First-principles data

formula	space group	system	method	remark	result
tetragonal diplatinum silicide	I4/mmm, No. 139	isolated 0.81 nm thick (112) slab, number of atomic layers N = 4	DFT (r2SCAN)	this method missed its lab check on elements' work functions	Φ 5.27 eV
cubic iridium	Fm-3m, No. 225	isolated 5.01 nm thick (100) slab, number of atomic layers N = 26	DFT (r2SCAN)	this method missed its lab check on elements' work functions	Φ 5.65 eV
Rh(100) slab, initially bare, with F surface coverage of 20.9 atoms per square nanometre	-	surface unit cell of 1.15 nm²	r²SCAN+rVV10	a rebuilt layer, which a real surface needn't reach; its electronic state is in doubt; r2SCAN+rVV10's magnetism here may be an artefact; this method missed its lab check on level shifts	electron work function 8.58 eV; work function shift with respect to the unmodified surface 3.38 eV
tetragonal molybdenum disilicide	I4/mmm, No. 139	isolated 2.27 nm thick (110) slab, number of atomic layers N = 10	RPBE on rescaled r²SCAN geometries	this method missed its lab check on elements' work functions	Φ 3.99 eV
tetragonal tungsten disilicide	I4/mmm, No. 139	isolated [100] nanowire with a diameter of 2.04 nm, made, 78 atoms per unit cell, composition W26Si52	PBEsol on rescaled r²SCAN geometries	this method missed its lab check on elements' work functions	Φ 4.60 eV
Nb(110) slab, initially bare, with F surface coverage of 3.3 atoms per square nanometre	-	surface unit cell of 0.92 nm²	RPBE//r²SCAN+rVV10	r2SCAN+rVV10 missed its lab check on level shifts	electron work function 4.20 eV; work function shift with respect to the unmodified surface -0.19 eV
tetragonal intermetallic Ru2Al3	I4/mmm, No. 139	isolated 2.14 nm thick (001) slab, 15-atomic-layer slab, Al-terminated on both sides, unrelaxed spacing of 1.26 Å to the subsurface Ru layer	RPBE on rescaled r²SCAN geometries	this method missed its lab check on elements' work functions	Φ 3.23 eV
uncovered W(100) surface	-	surface unit cell of 0.80 nm²	r²SCAN+rVV10	r2SCAN+rVV10's magnetism here may be an artefact	electron work function 4.43 eV